When a 2D sheet of SnGeBi4Te8 (C2/m) (2 layers) is calculated with PW91, the ionization energy is 4.7 eV.